{"compound": "Co2TiGa", "space_group": "Fm-3m", "system": "(110) surface", "method": "r2SCAN", "remark": "on (110), N next to Ti, H to Co and Ti", "barrier to splitting adsorbed NH3 in r2SCAN [eV]": 0.75, "transition-state energy for splitting NH3 in r2SCAN [eV]": -0.385}
{"compound": "Tm13In2", "space_group": "P-1", "system": "(113) surface", "method": "r2SCAN", "remark": "perhaps lowered by a distortion", "surface energy [J/m2]": 1.04}
{"compound": "CO2 phase I", "system": "(211) surface plane", "method": "r²SCAN+rVV10", "surface energy [J/m2]": 0.15}
{"compound": "Cr4KO8", "space_group": "I4/m, tetragonal", "system": "(110) surface plane", "method": "r2SCAN", "work function [eV]": 4.14}
{"compound": "F4NaSb", "space_group": "P21/c, monoclinic", "method": "r²SCAN+rVV10", "shear modulus [GPa]": 10, "Young's modulus [GPa]": 26}
{"compound": "CaGd4O7", "space_group": "P-1, triclinic", "system": "lithium interstitial", "method": "r2SCAN", "binding energy of one added Li atom [eV]": -1.10, "voltage for one added Li atom [V]": -1.10, "volume that one added Li atom takes up [Å³]": 2.0, "change of the cell's net moment with one Li atom added [μB]": 1}
{"compound": "Si3Yb5", "space_group": "I4/mcm, tetragonal", "method": "r2SCAN", "remark": "the magnetic order is undecided", "net magnetic moment [μB/atom]": 0.06}
{"compound": "clinopyroxene MgGeO3", "space_group": "C2/c", "system": "(010) surface", "method": "r2SCAN", "surface energy [J/m2]": 1.04}